Task: estimate the r²SCAN result for TiTa3Fe8 (R3m).
Answer: average Ti Bader charge 1.35 e, average Ta Bader charge 0.81 e and average Fe Bader charge -0.47 e

Task: estimate the r²SCAN result for Al4PdLa (Pmma).
Answer: average La Bader charge 1.16 e, average Pd Bader charge -3.63 e and average Al Bader charge 0.62 e

Q: What does r²SCAN give for Au2Ag2ZrMg2Sc (P-4m2)?
A: The average Sc Bader charge is 1.61 e, the average Mg Bader charge is 1.57 e, the average Zr Bader charge is 1.62 e, the average Ag Bader charge is -1.17 e and the average Au Bader charge is -2.02 e.

Task: estimate the r²SCAN result for ZnBiF6 (R-3).
Answer: average Bi Bader charge 2.57 e, average Zn Bader charge 1.60 e and average F Bader charge -0.70 e

Q: What does r2SCAN+rVV10 give for SrGeSe2 (Pmc2_1)?
A: The average Sr Bader charge is 1.49 e, the average Ge Bader charge is 0.55 e and the average Se Bader charge is -1.02 e.

Task: estimate the r2SCAN+rVV10 result for NH4InBr3 (P-1).
Answer: average N Bader charge -1.15 e, average H Bader charge 0.49 e, average In Bader charge 1.12 e and average Br Bader charge -0.64 e

Q: What does r²SCAN give for AuPdRhNb (I-4m2)?
A: The average Nb Bader charge is 1.51 e, the average Rh Bader charge is -0.45 e, the average Pd Bader charge is -0.41 e and the average Au Bader charge is -0.65 e.

Q: What does r²SCAN give for Au8Ag2V (P-1)?
A: The average V Bader charge is 1.24 e, the average Ag Bader charge is 0.24 e and the average Au Bader charge is -0.21 e.

Task: estimate the r²SCAN result for Al5Zn12Sr2 (R-3m).
Answer: average Sr Bader charge 1.30 e, average Zn Bader charge -0.43 e and average Al Bader charge 0.50 e

Q: What does r²SCAN give for Ti2VSe4 (Cm)?
A: The average Ti Bader charge is 1.55 e, the average V Bader charge is 1.26 e and the average Se Bader charge is -1.09 e.

Task: estimate the r²SCAN result for Sn4MoTi (I4/mcm).
Answer: average Ti Bader charge 1.21 e, average Mo Bader charge -0.15 e and average Sn Bader charge -0.26 e

Q: What does r²SCAN give for Sc3NiIn (P63/mmc)?
A: The average Sc Bader charge is 1.34 e, the average Ni Bader charge is -1.76 e and the average In Bader charge is -2.26 e.

Q: What does r²SCAN give for LaMg3 (P63/mmc)?
A: The average La Bader charge is 0.73 e and the average Mg Bader charge is -0.24 e.

Task: estimate the r²SCAN result for GaNb4Se4S4 (F-43m).
Answer: average Ga Bader charge 1.10 e, average Nb Bader charge 1.58 e, average Se Bader charge -0.90 e and average S Bader charge -0.95 e

Q: What does r2SCAN+rVV10 give for Ba2(C2HO4)2(C2O4)·2H2O (P2_1/c)?
A: The average Ba Bader charge is 1.71 e, the average H Bader charge is 0.65 e, the average C Bader charge is 1.74 e and the average O Bader charge is -1.27 e.

Task: estimate the r²SCAN result for Pt5As (C2/m).
Answer: average Pt Bader charge -0.11 e and average As Bader charge 0.57 e

Task: estimate the r²SCAN result for Y2ZrIr4Ga3 (P-4m2).
Answer: average Y Bader charge 1.84 e, average Zr Bader charge 1.62 e, average Ir Bader charge -1.52 e and average Ga Bader charge 0.26 e

Task: estimate the r²SCAN result for Sn3AuPt4La2 (P-4m2).
Answer: average La Bader charge 1.70 e, average Pt Bader charge -1.14 e, average Au Bader charge -0.48 e and average Sn Bader charge 0.54 e

Q: What does r2SCAN+rVV10 give for ScSr3As3 (Cmce)?
A: The average Sr Bader charge is 1.43 e, the average Sc Bader charge is 1.54 e and the average As Bader charge is -1.94 e.

Q: What does r²SCAN give for AlPd3Mg3 (R-3m)?
A: The average Mg Bader charge is 1.55 e, the average Pd Bader charge is -1.96 e and the average Al Bader charge is 1.22 e.

Task: estimate the r²SCAN result for ZnIr2CaSi (P4/nmm).
Answer: average Ca Bader charge 1.44 e, average Ir Bader charge -1.60 e, average Zn Bader charge 0.27 e and average Si Bader charge 1.49 e

Task: estimate the r²SCAN result for Pa2MgCa3N6 (C2/m).
Answer: average Ca Bader charge 1.46 e, average Mg Bader charge 1.71 e, average Pa Bader charge 2.48 e and average N Bader charge -1.84 e

Q: What does r2SCAN+rVV10 give for C13H13N3O4 (Pc)?
A: The average C Bader charge is 0.27 e, the average H Bader charge is 0.19 e, the average O Bader charge is -0.89 e and the average N Bader charge is -0.79 e.

Q: What does r²SCAN give for AlNiLa3S7 (P6_3)?
A: The average La Bader charge is 1.96 e, the average Ni Bader charge is 0.83 e, the average Al Bader charge is 2.35 e and the average S Bader charge is -1.30 e.